At the HSE06 (relaxed in HSE06) level, low-density a-InGaZnO$_4$ containing one V_O, ρ = 4.75 g cm⁻³ (simulation cell of 168 atoms, sample ID 4) (remark: a learned potential made the glass; not checked against measurements; corrected for the glass's own relaxation) shows a long-range migration barrier from the lowest-energy site, charge state +2 of 1.53 eV.

According to DD-PBE0, oxygen vacancy in amorphous In–Ga–Zn–O (In:Ga:Zn = 3:1:1) (simulation cell of 168 atoms, sample ID 3) (remark: a learned potential made the glass; not checked against measurements; the highest saddle's energy is only estimated) has a long-range migration barrier from the lowest-energy site, charge state +2 of 1.51 eV.

According to DD-PBE0, H interstitial in amorphous In-Ga-O (In:Ga = 2:1) (simulation cell of 180 atoms, sample ID 1) (remark: a learned potential made the glass; the activation energy is too high, to judge by measurements) has a long-range migration barrier from the lowest-energy site, charge state +1 of 1.33 eV.